hydroxylated α-cristobalite SiO2(101) (single silanols, 4.9 OH/nm²), band of the O-H stretch of weakly hydrogen-bonded OH bonded to Si (2 modes per cell) at the reacting site before the step O-HfCl3* + N2H4 → O-HfCl2(NHNH2)* + HCl (earlier: HfCl4 binds at O-H and loses Cl as HCl), lateral cell size 1.6 nm² / rev-vdW-DF2 (remark: such values missed their lab check in r2SCAN+rVV10) / intensity-weighted mean harmonic frequency 3644 cm⁻¹